First-principles data

With PBE+D3(BJ), we obtain for As4S2Se2Br3Cl (Pm) a mean distance from Br to its 2 nearest neighbours of 2.795 Å and a mean distance from Cl to its 2 nearest neighbours of 2.668 Å. Calculations on H4MnO2Br2 (C2/m) with DFT (r2SCAN) (remark: not the ground state) yield a mean distance from Br to its 2 nearest neighbours of 2.366 Å. With DFT-PBE, we obtain for AlScBr5Cl (P1) a mean distance from Br to its 2 nearest neighbours of 2.605 Å. With PBE+D3(BJ), we obtain for Ti2Cl3Br3 (Pm) a mean distance from Br to its 2 nearest neighbours of 2.559 Å. Calculations on Cs2AgInBr3Cl3 (Fmm2) with DFT-PBEsol yield a mean distance from Br to its 2 nearest neighbours of 2.724 Å.